First-principles data

Formula; Space group; Case; Theory; Remark; Result
hafnium(IV) silicate; I41md; -; PBEsol; -; reciprocal of the direction-averaged inverse hole effective mass 1.709 m₀
SrPbSe2; R-3m; -; PBEsol; -; "reciprocal of the direction-averaged inverse hole effective mass 0.320 m₀; isotropic shear modulus μ (Hill approximation) 27.68 GPa; polycrystalline Young's modulus (Hill) 69.95 GPa; elastic constant C11 82.89 GPa; elastic constant C12 25.13 GPa"
RbTiSe2; C2/c; -; PBEsol; doubtful: the gap is so narrow that the bands may be inverted; reciprocal of the direction-averaged inverse hole effective mass 2.889 m₀
LiHfZrN3; C2/m; -; LDA; -; reciprocal of the direction-averaged inverse hole effective mass 0.750 m₀
ordered GaSe0.5S0.5; R3m; -; r2SCAN+D3(BJ); -; reciprocal of the direction-averaged inverse hole effective mass 0.398 m₀
Rb2CaZn2Se4; C2/m; -; r2SCAN+D4; doubtful; reciprocal of the direction-averaged inverse hole effective mass 0.827 m₀
LiCrBr4; P2/m; sheet, 2 layers; HSE06; -; "reciprocal of the direction-averaged inverse hole effective mass 0.858 m₀; maximum local spin moment 3.031 μB"
RbLi2YCl6; R-3; -; r2SCAN+rVV10; doubtful; reciprocal of the direction-averaged inverse hole effective mass 1.510 m₀
Ge2PN3; P21; -; PBEsol+D3(BJ); -; reciprocal of the direction-averaged inverse hole effective mass 0.531 m₀
Sc3InGa4O12; C2/m; -; r2SCAN+D3(BJ); -; reciprocal of the direction-averaged inverse hole effective mass 1.591 m₀
Mg2BiSbN4; Pmn21; -; PBEsol; doubtful; reciprocal of the direction-averaged inverse hole effective mass 0.880 m₀
B-Nb2O5; C2/c; -; PBEsol; -; reciprocal of the direction-averaged inverse hole effective mass 3.436 m₀
Mg4Cd3Hg3S2Se8; Pm; -; PBEsol; -; "reciprocal of the direction-averaged inverse hole effective mass 0.180 m₀; maximum zone-centre phonon frequency ω_max of the modelled cell 313.8 cm-1; median of the optical transition energies 4.552 eV; ΔH_mix relative to Mg2Cd3SSe4 (R3m) and Mg2Hg3SSe4 (R3m) 1.499 meV per atom"
TiSiC2; P3m1; -; WC; -; reciprocal of the direction-averaged inverse hole effective mass 0.354 m₀
MgHg2Zn2Se5; I-4m2; -; MS-B86bl; -; reciprocal of the direction-averaged inverse hole effective mass 0.185 m₀
InGaSTe; R3m; -; r2SCAN+D3(BJ)-ATM+SOC; -; reciprocal of the direction-averaged inverse hole effective mass 0.304 m₀
Mg2Cd2AsSe2I; P1; -; HLE17; doubtful; reciprocal of the direction-averaged inverse hole effective mass 0.864 m₀
La2SnI2; P-3m1; -; LAK; -; reciprocal of the direction-averaged inverse hole effective mass 0.697 m₀
α-strontium monouranate; -; -; LDA; doubtful; reciprocal of the direction-averaged inverse hole effective mass 1.426 m₀
ordered MoSe0.5Te1.5; P2/m; ultrathin sheet, 1 layer; r2SCAN+rVV10; -; reciprocal of the direction-averaged inverse hole effective mass 0.666 m₀
Ba5Bi2O2; C2/m; -; PBEsol+D3; -; reciprocal of the direction-averaged inverse hole effective mass 0.863 m₀
Ir2SbAsTe2; P21; -; r2SCAN; -; "reciprocal of the direction-averaged inverse hole effective mass 0.309 m₀; ΔH_mix relative to IrAsTe (Pca21) and IrSbTe (Pca21) 24.52 meV per atom"
aluminium nitride; -; -; HSE06; -; "reciprocal of the direction-averaged inverse hole effective mass 0.676 m₀; median of the optical transition energies 10.54 eV"
Cs2PbCl2Br2; I4/mmm; -; r2SCAN+SOC; -; reciprocal of the direction-averaged inverse hole effective mass 0.392 m₀
Cd2MgZn5Te8; Cm; -; mTASK; -; reciprocal of the direction-averaged inverse hole effective mass 0.291 m₀
SrCaIn2Al2TeSe7; P1; -; PBEsol; doubtful; reciprocal of the direction-averaged inverse hole effective mass 0.691 m₀
CsRb2MgBr5; Immm; -; HISS; doubtful; reciprocal of the direction-averaged inverse hole effective mass 2.152 m₀
Be6NiO8; Fm-3m; -; AK13; -; reciprocal of the direction-averaged inverse hole effective mass 1.414 m₀
AgP2BiSe6; R-3; -; LDA; -; reciprocal of the direction-averaged inverse hole effective mass 1.656 m₀
Ti2N2O; Cmc21; -; LDA; doubtful; reciprocal of the direction-averaged inverse hole effective mass 1.906 m₀
Zn5SSe3Te; R3m; -; r2SCAN+rVV10+SOC; -; reciprocal of the direction-averaged inverse hole effective mass 0.272 m₀
BaSrLaFeO6; F-43m; -; HLE16; "not the ground state; doubtful"; reciprocal of the direction-averaged inverse hole effective mass 2.237 m₀